When MgSiO3 (enstatite, Pbca) is measured, the band gap is 8.8 eV (300 K, normal-incidence specular reflectance). LDA predicts that MgSiO3 (space group No. 12) has a theoretical E_g of 4.47 eV.

PBE gives the Pb3Se2Te (010) surface (space group No. 11) (thickness t = 6.6 Å) a theoretical E_g of 0.54 eV.

HSE06 gives the lonsdaleite Ge (11-20) surface (H-terminated 6.0 Å slab) a theoretical E_g of 2.67 eV.

HSE06@PBE gives InAlO3 (space group No. 155) a theoretical E_g of 4.16 eV.

GW (G0W0 from PBE) predicts that ScAlO3 (space group No. 161) has a theoretical E_g of 7.37 eV.

RPBE predicts that YAlO3 (space group No. 167) has a theoretical E_g of 5.10 eV.

HSE06 predicts that W2S3Se (space group No. 156) has a theoretical E_g of 1.32 eV.

PBE predicts that the RuNi (110) surface (space group No. 123) (thickness t = 12.8 Å) has a theoretical E_g of 0.00 eV.